First-principles data

We ran DFT (PBEsol) on MgCa3C6 in No. 6 (remark: doubtful: the cell and its end members may not have kept one structure) and found that its energy of mixing from Mg2C3 and Ca2C3 in the Pnnm structure is 12.53 meV/atom.
We ran r2SCAN meta-GGA on MgCaC3 in No. 31 (remark: doubtful: the cell and its end members may not have kept one structure) and found that its energy of mixing from Mg2C3 and Ca2C3 in the Pnnm structure is 27 meV/atom.